ωB97M-V/SMD//B3LYP-D4 gives Si–C bond scission by water in the low-k SiOCH cluster model SiF3–CH3 under aqueous conditions (extra explicit H2O: 2, medium: pure water, mechanism: associative) (remark: this method missed its lab check) a ΔE_elec of the product complex vs. separated reactants of -99.4 kJ/mol.
ωB97M-V/SMD//B3LYP-D4 gives the cleavage of the Ge–Si bond by aqueous F⁻ in the Ge(OH)2F-SiH3 cluster model of SiGe (associative pathway, 3 additional explicit waters, etchant concentration 1 mol/L) (remark: this method missed its lab check) a ΔE_elec of the product complex vs. separated reactants of -93.6 kJ/mol.
ωB97M-V/SMD//B3LYP-D4 gives Si-O bond breaking by HF (aqueous, SiO_xN_y cluster model Si(NHSiH3)2(OH)-OSiH3) (associative pathway, 3 additional explicit waters, etchant concentration 1 mol/L) (remark: this method missed its lab check) a ΔE_elec of the product complex vs. separated reactants of -41.8 kJ/mol.
ωB97M-V/SMD//B3LYP-D4 gives the cleavage of the Al-O bond in Al(OH)2(H2O)-OSi(OH)3 (a model cluster for Al silicate) by aqueous HF (extra explicit waters: 3, etchant: 1 M, path: new group binds to the metal first) (remark: this method missed its lab check; includes the metal's uptake of water; the metal may hold too few waters; forms with a further bridge, which can be much lower, were left out) a ΔE_elec of the product complex vs. separated reactants of -97.6 kJ/mol.
ωB97M-V/SMD//B3LYP-D4 predicts that NH2OH-induced Si-O bond rupture in the Si(OSiH3)3-OH cluster model of SiO2 in aqueous media with the reagent's O as the donor atom (associative pathway, 3 additional explicit waters, etchant concentration 1 mol/L) (remark: this method missed its lab check) has a ΔE_elec of the product complex vs. separated reactants of -21.3 kJ/mol.
ωB97M-V/SMD//B3LYP-D4 predicts that the aqueous cleavage of the Si-O bond of SiF2-O in the ring SiF2O(SiH2O)3 (a cluster model of SiO2) by water (3 further explicit waters, in pure water, associative path) (remark: this method missed its lab check) has a ΔE_elec of the product complex vs. separated reactants of -28.4 kJ/mol.
ωB97M-V/SMD//B3LYP-D4 gives hydrolytic Si–O cleavage facilitated by aqueous H2PO4⁻ in a Si(OH)2F-OSiH3 cluster representing SiO2 (associative pathway, 3 additional explicit waters, etchant concentration 1 mol/L) (remark: this method missed its lab check) a ΔE_elec of the product complex vs. separated reactants of -43.8 kJ/mol.
ωB97M-V/SMD//B3LYP-D4 gives the aqueous cleavage of the Si-N bond of Si(OPO(OH)2)(OH)2-NHSiH3 (a cluster model of nitride in phosphoric acid) by F⁻ (associative pathway, 3 additional explicit waters, etchant concentration 1 mol/L) (remark: this method missed its lab check) a ΔE_elec of the product complex vs. separated reactants of -147.8 kJ/mol.
ωB97M-V/SMD//B3LYP-D4 gives the aqueous cleavage of the Si-Ge bond of SiH2(GeH3)-GeH3 (a cluster model of SiGe) by HF2⁻ with NH4⁺ (3 further explicit waters, etchant at 1 mol/L, its parts already together, associative path) (remark: this method missed its lab check) a ΔE_elec of the product complex vs. separated reactants of -102.8 kJ/mol.
ωB97M-V/SMD//B3LYP-D4 predicts that the aqueous cleavage of the B-N bond of B(OH)2-NHB(NH2)2 (a cluster model of boron nitride) by HF2⁻ (associative pathway, 3 additional explicit waters, etchant concentration 1 mol/L) (remark: this method missed its lab check) has a ΔE_elec of the product complex vs. separated reactants of -87.2 kJ/mol.
ωB97M-V/SMD//B3LYP-D4 predicts that the aqueous cleavage of the Si-Ge bond of SiH(SiH3)2-GeH3 (a cluster model of SiGe) by water (3 further explicit waters, in pure water, direct path with no adduct) (remark: this method missed its lab check) has a ΔE_elec of the product complex vs. separated reactants of -54.9 kJ/mol.
ωB97M-V/SMD//B3LYP-D4 predicts that the cleavage of the Si–Si bond in the Si cluster model SiH2(OH)-SiH3 by aqueous F⁻ (associative pathway, 3 additional explicit waters, etchant concentration 1 mol/L) (remark: this method missed its lab check) has a ΔE_elec of the product complex vs. separated reactants of -129.0 kJ/mol.
ωB97M-V/SMD//B3LYP-D4 gives HF-mediated Si–O bond scission in the SiO2 model cluster Si(OH)3-OSiH3 in water (associative pathway, 4 additional explicit waters, etchant concentration 1 mol/L) (remark: this method missed its lab check) a ΔE_elec of the product complex vs. separated reactants of -59.7 kJ/mol.
ωB97M-V/SMD//B3LYP-D4 gives the aqueous cleavage of the Ge-Si bond of Ge(OH)3-SiH3 (a cluster model of SiGe) by HF2⁻ (3 further explicit waters, etchant at 1 mol/L, associative path) (remark: this method missed its lab check) a ΔE_elec of the product complex vs. separated reactants of -60.8 kJ/mol.
ωB97M-V/SMD//B3LYP-D4 predicts that OH⁻-induced Si–Si cleavage of Si(OH)3-SiH2OH in water (cluster model for Si) (associative pathway, 3 additional explicit waters, etchant concentration 1 mol/L) (remark: this method missed its lab check) has a ΔE_elec of the product complex vs. separated reactants of -233.6 kJ/mol.
ωB97M-V/SMD//B3LYP-D4 predicts that the aqueous cleavage of the Si-N bond of Si(NH2)3-NH2 (a cluster model of silicon nitride) by H3PO4 with H3O⁺ (3 further explicit waters, etchant at 1 mol/L, its parts already together, associative path) (remark: this method missed its lab check) has a ΔE_elec of the product complex vs. separated reactants of -281.4 kJ/mol.